DFT-r2SCAN predicts that the F dopant at the O site of amorphous Ga-Zn-O with cation ratio Ga:Zn = 1:5 (O site, first-shell Zn at 1.93, 1.95, 1.95 and 2.02 Å in the undefected cell) (remark: a learned potential made the glass; not checked against measurements; one site in one model) has a reaction energy ΔE for V_O (charge +2) + ½F<sub>2</sub> → filled site (charge +1) with E<sub>F</sub> at the conduction band minimum (negative if favourable) of -5.37 eV. HSE06 (relaxed in HSE06) gives F on O's site in amorphous Ga-Zn oxide (Ga:Zn = 2:1) (at an O site originally bonded to Ga at 1.84 Å, Ga at 1.88 Å, Zn at 1.96 Å) (remark: a learned potential made the glass; not checked against measurements; one site in one model; includes a lasting rearrangement of the glass) a reaction energy ΔE for V_O (charge 0) + ½F<sub>2</sub> → filled site (charge +1) with E<sub>F</sub> at the conduction band minimum (negative if favourable) of -4.20 eV and a reaction energy ΔE for V_O (charge +2) + ½F<sub>2</sub> → filled site (charge +1) with E<sub>F</sub> at the conduction band minimum (negative if favourable) of -5.46 eV. HISS predicts that Cl on O's site in amorphous Ga2O3 (at an O site originally bonded to Ga at 1.90 Å, Ga at 1.90 Å, Ga at 1.98 Å) (remark: a learned potential made the glass; not checked against measurements; one site in one model) has a reaction energy ΔE for V_O (charge 0) + ½Cl<sub>2</sub> → filled site (charge +1) with E<sub>F</sub> at the conduction band minimum (negative if favourable) of -0.64 eV. HSE06 (relaxed in HSE06) predicts that the F_O defect in amorphous InGaZnO<sub>4</sub> with a low mass density of 5.53 g cm⁻³ (parent site O, CN = 3: Ga (1.85 Å), Zn (1.87 Å), Zn (1.97 Å)) (remark: a learned potential made the glass; not checked against measurements; one site in one model; may include the glass's own relaxation; the glass itself moved as HSE06 relaxed it) has a reaction energy ΔE for V_O (charge +2) + ½F<sub>2</sub> → filled site (charge +1) with E<sub>F</sub> at the conduction band minimum (negative if favourable) of -4.33 eV. DD-PBE0 predicts that Cl on O's site in amorphous Ga-Zn oxide (Ga:Zn = 1:1) (at an O site originally bonded to Ga at 1.86 Å, Ga at 1.87 Å, Zn at 1.93 Å) (remark: a learned potential made the glass; not checked against measurements; one site in one model) has a reaction energy ΔE for V_O (charge 0) + ½Cl<sub>2</sub> → filled site (charge +1) with E<sub>F</sub> at the conduction band minimum (negative if favourable) of -0.88 eV and a reaction energy ΔE for V_O (charge +2) + ½Cl<sub>2</sub> → filled site (charge +1) with E<sub>F</sub> at the conduction band minimum (negative if favourable) of -3.17 eV. DFT-HSE06 gives N on O's site in amorphous Ga-Zn oxide (Ga:Zn = 5:1) (mean over 8 sites with 3 Ga around the replaced O) (remark: a learned potential made the glass; not checked against measurements, and a related check on crystals missed) a reaction energy ΔE for V_O (charge 0) + ½N<sub>2</sub> → filled site (charge -1) with E<sub>F</sub> at the conduction band minimum (negative if favourable) of -0.78 eV. DFT-r2SCAN predicts that the Cl dopant at the O site of amorphous In-Ga-O with cation ratio In:Ga = 3:1 (O site, first-shell In at 2.15, 2.16, 2.17 and 2.21 Å in the undefected cell) (remark: a learned potential made the glass; not checked against measurements; one site in one model; includes a lasting rearrangement of the glass) has a reaction energy ΔE for V_O (charge 0) + ½Cl<sub>2</sub> → filled site (charge +1) with E<sub>F</sub> at the conduction band minimum (negative if favourable) of -2.51 eV and a reaction energy ΔE for V_O (charge +2) + ½Cl<sub>2</sub> → filled site (charge +1) with E<sub>F</sub> at the conduction band minimum (negative if favourable) of -2.17 eV.